First-principles data

ML α-In2Se3 (ε_biaxial = -2%, homogeneous +P to −P switching, clamped cell) was studied in PBEsol (remark: not checked against measurements; rough), where its barrier out of a deeper well on the path equals 73 meV per 5-atom cell.